First-principles data

Task: estimate the r2SCAN+rVV10 result for the etch step CH3Cl(g) → CH3 (on 1 Au) + Cl (on 3 Au) (CH3Cl breaking its C-Cl bond) on bare Au(111) (1.16 nm² cell).
Answer: Bader atomic charge of the reacting carbon atom in the transition-state structure -0.06 e and Bader atomic charge of the reacting chlorine atom in the transition-state structure -0.39 e

Task: estimate the r2SCAN+rVV10 result for the reaction BH2* → BH* + H* (decomposition of an adsorbed fragment; the group's H moves to a surface C atom that is two bonds from its site) at two neighbouring top atoms (C-BH2 and bare C) on otherwise H-terminated C(111) diamond surface (0.88 nm² cell) (remark: charges from the smooth valence density).
Answer: net charge on the reacting C atom from Bader analysis of the transition state -0.07 e, net charge on the reacting B atom from Bader analysis of the transition state 1.37 e and net charge on the reacting H atom from Bader analysis of the transition state -0.14 e